crystal; case; method; remark; result
the aqueous cleavage of the Si-O bond of SiF-O at a corner of the cage Si4O6, whose other corners bear H (a cluster model of SiO2) by water (helped by H3PO4); 3 further explicit waters, etchant at 1 mol/L, associative path; ωB97M-V/C-PCM//B3LYP-D4; this method missed its lab check; "Gibbs free energy of the reactant complex relative to the separated reactants at 25 °C 23.9 kJ mol⁻¹; G(TS1) − G(separated reactants) for Si–O formation at 25 °C 41.0 kJ mol⁻¹; free energy of intermediate 1 (adduct) at 25 °C with respect to the separated reactants 29.2 kJ mol⁻¹; ΔG‡ of TS2 (2 H transfers) measured from the separated reactants at 25 °C 51.6 kJ mol⁻¹; Gibbs free energy of the second intermediate (adduct) relative to the separated reactants at 25 °C 32.2 kJ mol⁻¹; Gibbs energy of the third activated complex (breaking of the Si-O bond and transfer of H) minus that of the separated reactants at 25 °C 35.2 kJ mol⁻¹"
HF₂⁻-mediated Si–Ge bond scission in the SiGe model cluster Si(GeH₃)(OH)F-GeH₃ in water; plus 3 explicit H2O, etchant conc. 1 M, proceeding associatively; LC-ωPBE-D3(BJ)/SMD//B3LYP-D4; this method missed its lab check; "Gibbs free energy of the reactant complex relative to the separated reactants at 25 °C 21.1 kJ mol⁻¹; G(TS1) − G(separated reactants) for Si–F formation at 25 °C 31.0 kJ mol⁻¹; free energy of intermediate 1 (adduct) at 25 °C with respect to the separated reactants 13.7 kJ mol⁻¹; ΔG of the second intermediate vs. separated reactants (bond broken, new group bound to the center, 25 °C) 50.4 kJ mol⁻¹; ΔG(TS3, H transfer) vs. separated reactants at 25 °C 48.6 kJ mol⁻¹; Gibbs free energy of the product complex relative to the separated reactants at 25 °C -99.1 kJ mol⁻¹"
aqueous cleavage of the Zn-O bond of Zn(OH)(H2O)2-OIn(OH)2(H2O) (a cluster model of an oxide of In, Ga, Zn or Sn, such as IGZO or ITO) by water; hydrolysis pathway, in pure water, 3 extra water molecules treated explicitly; ωB97M-V/C-PCM//B3LYP-D4; "this method missed its lab check; includes the metal's uptake of water; the metal may hold too few waters; forms with a further bridge, which can be much lower, were left out"; "Gibbs free energy of the reactant complex relative to the separated reactants at 25 °C -34.7 kJ mol⁻¹; G(TS) − ΣG(isolated reactants) for Zn–O bond cleavage at 25 °C 5.4 kJ mol⁻¹; Gibbs free energy of the product complex relative to the separated reactants at 25 °C -4.0 kJ mol⁻¹"
aqueous-phase reaction of H2O with SiF₃-SiH(SiH₃)₂ (Si cluster model) that breaks the Si-Si bond; associative mechanism, in pure water, 3 extra water molecules treated explicitly; PBE0-D3(BJ)/SMD//B3LYP-D4; this method missed its lab check; "Gibbs free energy of the reactant complex relative to the separated reactants at 25 °C 23.8 kJ mol⁻¹; G(TS1) − G(separated reactants) for Si–O formation at 25 °C 27.0 kJ mol⁻¹; free energy of intermediate 1 (adduct) at 25 °C with respect to the separated reactants 9.9 kJ mol⁻¹; Gibbs free energy of TS2 (Si–O bond formation) relative to the separated reactants at 25 °C 45.9 kJ mol⁻¹; Gibbs free energy of the second intermediate (adduct) relative to the separated reactants at 25 °C 32.9 kJ mol⁻¹; Gibbs energy of the third activated complex (breaking of the Si-O bond and transfer of H) minus that of the separated reactants at 25 °C 42.9 kJ mol⁻¹"
breaking of the Si-O bond in Si(OH)F₂-OH with H₂F₃⁻ as the aqueous etching species; plus 3 explicit H2O, etchant conc. 1 M, proceeding associatively; ωB97M-V/C-PCM//B3LYP-D4; this method missed its lab check; "Gibbs free energy of the reactant complex relative to the separated reactants at 25 °C 9.5 kJ mol⁻¹; Gibbs free energy difference ΔG at 25 °C of transition state 1 (Si-F formation accompanied by H transfer) with respect to the sum of the isolated reactants 33.9 kJ mol⁻¹; free energy of intermediate 1 (adduct) at 25 °C with respect to the separated reactants -4.5 kJ mol⁻¹; TS2 free energy referenced to the free reactants (H-transfer step, T = 25 °C) 23.6 kJ mol⁻¹; Gibbs free energy of the second intermediate (adduct) relative to the separated reactants at 25 °C 4.0 kJ mol⁻¹; Gibbs energy ΔG of the Si–O bond-breaking transition state TS3 at 25 °C referenced to infinitely separated reactants 24.1 kJ mol⁻¹"
aqueous cleavage of the Sn-O bond of Sn(CH3)(OH)2-OSn(OH)2CH3 (a cluster model of a tin-oxo resist) by water; hydrolysis pathway, in pure water, 3 extra water molecules treated explicitly; LC-ωPBE-D3(BJ)/SMD//B3LYP-D4; "this method missed its lab check; includes the metal's uptake of water; the metal may hold too few waters; forms with a further bridge, which can be much lower, were left out"; "Gibbs free energy of the reactant complex relative to the separated reactants at 25 °C -13.1 kJ mol⁻¹; G(TS) − ΣG(isolated reactants) for Sn–O bond cleavage at 25 °C 7.5 kJ mol⁻¹; Gibbs free energy of the product complex relative to the separated reactants at 25 °C -4.9 kJ mol⁻¹"
the aqueous cleavage of the Si-O bond of SiF3-OAl(OH)2(H2O) (a cluster model of a silicate of Al) by HF with H3O⁺; 3 further explicit waters, etchant at 1 mol/L, its parts already together, associative path; ωB97M-V/SMD//B3LYP-D4; "this method missed its lab check; includes the metal's uptake of water; the metal may hold too few waters; forms with a further bridge, which can be much lower, were left out"; "Gibbs free energy of the reactant complex relative to the separated reactants at 25 °C -69.5 kJ mol⁻¹; G(TS1) − G(separated reactants) for Si–F formation at 25 °C -51.5 kJ mol⁻¹; free energy of intermediate 1 (adduct) at 25 °C with respect to the separated reactants -73.9 kJ mol⁻¹; ΔG‡ of TS2 (2 H transfers) measured from the separated reactants at 25 °C -36.0 kJ mol⁻¹; Gibbs free energy of the second intermediate (adduct) relative to the separated reactants at 25 °C -52.9 kJ mol⁻¹; relative Gibbs energy of the third transition state (Si-O bond formation, 25 °C, separated reactants = 0) -40.9 kJ mol⁻¹"
germanium–germanium bond cleavage of Ge(OH)₃–GeH₃ by acid hydrolysis with H₃O⁺ in water, modelling germanium; plus 3 explicit H2O, etchant conc. 1 M, proceeding associatively; r2SCAN-D4/SMD//B3LYP-D4; "this method missed its lab check; probably too high, as the hydronium must stay beside the bond"; "Gibbs free energy of the reactant complex relative to the separated reactants at 25 °C 14.5 kJ mol⁻¹; Gibbs free energy difference ΔG at 25 °C of transition state 1 (Ge-O formation accompanied by H transfer) with respect to the sum of the isolated reactants 38.2 kJ mol⁻¹; free energy of intermediate 1 (adduct) at 25 °C with respect to the separated reactants 40.1 kJ mol⁻¹; ΔG(TS2) vs. separated reactants (Ge–Ge cleavage, 2 H transfers, 25 °C) 195.0 kJ mol⁻¹; ΔG of the second intermediate vs. separated reactants (bond broken, new group bound to the center, 25 °C) 190.4 kJ mol⁻¹; Gibbs free energy of the product complex relative to the separated reactants at 25 °C 37.8 kJ mol⁻¹"
aqueous TaO(OH)₂-OTaO(OH)₂ + F⁻ reaction (Ta–O cleavage, Ta₂O₅ cluster model); 4 additional explicit H₂O, etchant at 1 mol L⁻¹, path starting with binding of the new group at the metal center; PBE0-D3(BJ)/SMD//B3LYP-D4; "this method missed its lab check; includes the metal's uptake of water; the metal may hold too few waters; forms with a further bridge, which can be much lower, were left out"; "Gibbs free energy of the reactant complex relative to the separated reactants at 25 °C -68.6 kJ mol⁻¹; G(TS1) − G(separated reactants) for Ta–F formation at 25 °C -47.8 kJ mol⁻¹; G_rel of the 1st intermediate (intact bond, new metal-bound group other than H2O, T = 25 °C, referenced to separated reactants) -102.0 kJ mol⁻¹; ΔG‡ of TS2 (2 H transfers) measured from the separated reactants at 25 °C -49.5 kJ mol⁻¹; ΔG(IM2) relative to isolated reactants (bond unbroken, new metal-bound group other than H₂O, T = 25 °C) -84.0 kJ mol⁻¹; Gibbs energy ΔG of the Ta–O bond-breaking transition state TS3 at 25 °C referenced to infinitely separated reactants -48.5 kJ mol⁻¹"
aqueous cleavage of the Ga-O bond of Ga(OH)2(H2O)-OSn(OH)3 (a cluster model of an oxide of In, Ga, Zn or Sn, such as IGZO or ITO) by H2O2 (keeping its O-O bond); 3 additional explicit H₂O, etchant at 1 mol L⁻¹, path starting with binding of the new group at the metal center; PBE0-D3(BJ)/SMD//B3LYP-D4; "this method missed its lab check; includes the metal's uptake of water; the metal may hold too few waters; forms with a further bridge, which can be much lower, were left out"; "Gibbs free energy of the reactant complex relative to the separated reactants at 25 °C -53.5 kJ mol⁻¹; Gibbs free energy difference ΔG at 25 °C of transition state 1 (Ga-O formation accompanied by H transfer) with respect to the sum of the isolated reactants -33.4 kJ mol⁻¹; Gibbs energy of the Ga–O cleavage transition state (TS2) at 25 °C measured from the reactants at infinite separation -9.6 kJ mol⁻¹; Gibbs free energy of the product complex relative to the separated reactants at 25 °C -36.4 kJ mol⁻¹"
cleavage of the Si–O bond by HF in water for the Si(OSiH₃)₂(OH)-OSiH₃ cluster model of SiO₂; plus 3 explicit H2O, etchant conc. 1 M, proceeding associatively; ωB97M-V/C-PCM//B3LYP-D4; this method missed its lab check; Gibbs free energy of the reactant complex relative to the separated reactants at 25 °C 25.1 kJ mol⁻¹
HO₂⁻ oxidation of the Si–C bond of the low-k organosilicate model cluster Si(OSiH₃)₂(OH)–CH₃ in water; with 3 extra water molecules treated explicitly, 1 mol L⁻¹ etchant, oxidation via a multistep mechanism; r2SCAN-D4/SMD//B3LYP-D4; this method missed its lab check; "Gibbs free energy of the reactant complex relative to the separated reactants at 25 °C -11.1 kJ mol⁻¹; G(TS1) − G(separated reactants) for Si–O formation at 25 °C 34.4 kJ mol⁻¹; G(adduct intermediate) − G(separated reactants) at 25 °C 20.6 kJ mol⁻¹; free-energy barrier height of TS2 vs. free reactants (C–O made, Si–C and O–O broken, H transferred), 25 °C 66.2 kJ mol⁻¹; Gibbs free energy of the product complex relative to the separated reactants at 25 °C -343.5 kJ mol⁻¹"
H₂O₂-mediated oxidation of the SiGe model compound Ge(SiH₃)(OH)₂–H at the Ge–H bond in water; with 3 extra water molecules treated explicitly, 1 mol L⁻¹ etchant, oxidation via a multistep mechanism; ωB97M-V/SMD//B3LYP-D4; this method missed its lab check; "Gibbs free energy of the reactant complex relative to the separated reactants at 25 °C 19.7 kJ mol⁻¹; G(adduct intermediate) − G(separated reactants) at 25 °C 87.2 kJ mol⁻¹; relative Gibbs energy of TS2 at 25 °C (forming H–O, breaking Ge–H and O–O, separated reactants = 0) 148.6 kJ mol⁻¹; Gibbs free energy of the product complex relative to the separated reactants at 25 °C -364.3 kJ mol⁻¹"
wet-chemical oxidation of the Ge-H bond in Ge(GeH₃)F₂-H (cluster model for Ge) with aqueous PAA (peracetic acid); with 3 extra water molecules treated explicitly, 1 mol L⁻¹ etchant, oxidation via a multistep mechanism; PBE0-D3(BJ)/SMD//B3LYP-D4; this method missed its lab check; "Gibbs free energy of the reactant complex relative to the separated reactants at 25 °C 26.5 kJ mol⁻¹; G(adduct intermediate) − G(separated reactants) at 25 °C 41.2 kJ mol⁻¹; G(TS2) − G(separated reactants) for H–O bond making, Ge–H and O–O bond breaking and H transfer at 25 °C 105.7 kJ mol⁻¹; Gibbs free energy of the product complex relative to the separated reactants at 25 °C -366.8 kJ mol⁻¹"
the aqueous cleavage of the Hf-O bond of Hf(OH)3-OZr(OH)3 (a cluster model of doped or mixed HfO2) by F⁻; 3 further explicit waters, etchant at 1 mol/L, a path on which the metal first binds the new group; ωB97M-V/SMD//B3LYP-D4; "this method missed its lab check; includes the metal's uptake of water; the metal may hold too few waters; forms with a further bridge, which can be much lower, were left out"; "Gibbs free energy of the reactant complex relative to the separated reactants at 25 °C -59.3 kJ mol⁻¹; G(TS1) − G(separated reactants) for Hf–F formation at 25 °C -39.0 kJ mol⁻¹; G_rel of the intermediate after coordination of a new non-water ligand to the metal and before bond cleavage (25 °C, reference: separated reactants) -121.8 kJ mol⁻¹; Gibbs energy of the Hf–O cleavage transition state (TS2) at 25 °C measured from the reactants at infinite separation -65.1 kJ mol⁻¹"
aqueous cleavage of the B-O bond of B(OH)F-OSi(OH)3 (a cluster model of borosilicate glass) by HO2⁻ (keeping its O-O bond); plus 3 explicit H2O, etchant conc. 1 M, proceeding associatively; ωB97M-V/SMD//B3LYP-D4; this method missed its lab check; "Gibbs free energy of the reactant complex relative to the separated reactants at 25 °C -23.2 kJ mol⁻¹; Gibbs free energy difference ΔG at 25 °C of transition state 1 (B-O formation accompanied by H transfer) with respect to the sum of the isolated reactants -8.1 kJ mol⁻¹; G(adduct intermediate) − G(separated reactants) at 25 °C -72.4 kJ mol⁻¹; Gibbs energy of the B–O cleavage transition state (TS2) at 25 °C measured from the reactants at infinite separation 8.5 kJ mol⁻¹; Gibbs free energy of the product complex relative to the separated reactants at 25 °C -59.3 kJ mol⁻¹"